Formula, Space group, System, Theory, Remark, Result, observed
SiCl4* → SiCl3* + Cl* on the Si-terminated MnP-type RhSi(011) surface (b < a < c setting) with 12.6 Si nm⁻² preadsorbed, -, simulation cell of 1.58 nm² in the surface plane, RPBE//rev-vdW-DF2, the search may have missed a lower arrangement of the layer; the saddle is mainly another motion than the bond's breaking; it binds differently on the clean surface, "E_TS(covered) − E_TS(clean), both relative to the gas phase -0.32 eV", -
(2×2) reconstruction of clean InAs(111)B, -, "reaction PH2C(CH3)3(g) → PHC(CH3)3* + H* (dissociative adsorption) at two atoms of one trimer (bare As and bare As), 1.92 nm² slab cell", r²SCAN+rVV10, -, "zero-point vibrational energy (ZPVE) correction to the barrier height, measured from the adsorbed state -0.04 eV; change in the transition-state energy on including ZPE, versus separated reactants -0.03 eV; zero-point correction to E_ads before reaction 0.01 eV; zero-point energy correction to the reaction energy from the separated reactants to the product -0.02 eV", -
Si–H oxidation in Si(SiH3)2(OH)–H (Si cluster model) by H2O2(aq), -, "3 additional explicit water molecules, 1 M etchant, stepwise oxidation", DLPNO-CCSD(T)/CBS//B3LYP-D4 plus ωB97M-V/SMD solvation, this method missed its lab check, "relative Gibbs energy of the intermediate adduct (25 °C, separated reactants taken as zero) 86.6 kJ mol⁻¹; G_rel of TS2 (H–O formation + Si–H scission + O–O scission + H transfer, 25 °C, zero at isolated reactants) 124.8 kJ mol⁻¹", -
entrance-channel complex for gas-phase formation of Ti(SiCl3)(CH3)Cl2 from Ti(CH3)Cl3 and SiCl2 by insertion, -, multiplicity: singlet, ωB97M-V//ωB97X-D3(BJ), not checked against measurements, ΔH(298 K) relative to separated reactants -28.5 kJ mol⁻¹, -
amorphous InGaZnO4 with a surface OH density of 6.9 nm⁻², -, "reaction O-H* + GaMe3 → O-GaMe2* + CH4 (first ligand exchange), periodic cell with a 1.16 nm² cross section", HSE06-D3(BJ)//r²SCAN+rVV10, r2SCAN+rVV10 missed its lab check on barriers; one patch of a glass that a learned potential made, activation energy E_a measured from the adsorbed state 0.73 eV; ΔE_TS (vs. separated reactants) -0.58 eV; back-reaction barrier from the surface-bound products 1.72 eV, -
clean w-ZnO(10-10), -, "reaction InMe3 → InMe2* + Me* (dissociative adsorption), 1.34 nm² slab cell", transition-state theory on ωB97M-V//r²SCAN+rVV10, r2SCAN+rVV10 missed its lab check on barriers; a lower path may exist, "log k (base 10, s⁻¹) referenced to the adsorbed state, T = 100 °C 3.1; log k (base 10, s⁻¹) referenced to the adsorbed state, T = 200 °C 5.0; log k (base 10, s⁻¹) referenced to the adsorbed state, T = 300 °C 6.2; log k (base 10, s⁻¹) referenced to the adsorbed state, T = 400 °C 7.1", -
Ge–Ge scission by HF in aqueous media (germanium modeled as the Ge(GeH3)(OH)2–GeH3 cluster), -, "with 4 extra explicit water molecules and 1 M etchant, via an associative route", r²SCAN-D4/SMD//B3LYP-D4, "this method missed its lab check; in ωB97M-V/SMD it lies below a neighboring minimum, so is no barrier from that side", "ΔG_TS1 vs. isolated reactants (Ge–F bond making plus 2 H transfers, T = 25 °C) 37.4 kJ mol⁻¹; free energy of the third activated complex (H transfer) relative to the sum of the individual reactant free energies at 25 °C 106.9 kJ mol⁻¹", -
polar Pca2₁ phase of HfO2 with 6.25 cat.% Al and 3.12 cat.% Mo, -, "fully relaxed at zero stress, one Hf29Al2MoO64 special quasirandom structure, uniform switching path that exchanges the polar and spacer layers", PBEsol, not checked against measurements, "energy barrier for polarization reversal 47.7 meV per formula unit; ΔE(reversed − initial), same dopant site occupancy 10.5 meV per formula unit; spontaneous polarization P_s (half the switched charge along c) 46.6 μC/cm²", -
wurtzite aluminum nitride, -, "defect pair of Ge substituting for Al and Ge substituting for Al, charge +1, spin 1/2, about Cs symmetry, nucleus: N with 3 Al at 1.90 to 1.91 Å and 1 Ge at 1.94 Å, 1.94 Å from the atom with the most spin, mean of 2 alike", HSE06, this charge is never the stable one, isotropic hyperfine parameter A_iso of ¹⁴N 36.5 MHz; ¹⁴N anisotropic hyperfine constant b (A∥ = a + 2b) 2.95 MHz; ¹⁴N nuclear quadrupole coupling constant 1.69 MHz; nuclear quadrupole coupling asymmetry η 0.07; site spin magnetisation (Voronoi-cell integration) 0.067 electrons; s-projected spin magnetization within the atom's PAW sphere 0.012 electrons, -
"Si3H8* ⟶ SiH3SiH2SiH2* + H* on a 7.6 nm⁻² Si-precovered, Si-terminated IrSi(011) surface (b < a < c)", -, simulation cell of 1.57 nm² in the surface plane, harmonic transition-state theory on r²SCAN+rVV10//rev-vdW-DF2, the same calculation in rev-vdW-DF2 missed its lab check on clean surfaces' barriers, "log10(k_1/s⁻¹), forward step, T = 200 °C 8.5; log10(k_1/s⁻¹), forward step, T = 300 °C 9.1; log10(k_1/s⁻¹), forward step, T = 400 °C 9.5; log10 k_b (s⁻¹ per site, unit coverages) at 300 °C -1.0; log10 of the reaction probability per incident gas molecule at 300 °C -2.7", -
4H-silicon carbide, -, "defect pair of Ti substituting for Si and S substituting for C, 4H polytype, charge 0, spin 1, on the quasi-cubic site of C and the quasi-cubic site of Si, about C3v symmetry, nucleus: C with 4 Si at 1.86 to 1.89 Å, 5.31 Å from the atom with the most spin, mean of 3 alike", r²SCAN on HSE06 geometries, -, site spin magnetisation (Voronoi-cell integration) 0.009 electrons, -
(20-21)-oriented cobalt surface, No. 194, "unreconstructed stepped surface, (10-11) terraces with closely spaced top two planes, PBEsol minimum-energy edge termination with 8-fold coordinated Co as its least coordinated atom", RPBE on rescaled PBEsol geometries, not checked against measurements, work function φ 4.5 eV, "Co (hcp, P63/mmc): work function = 5 eV"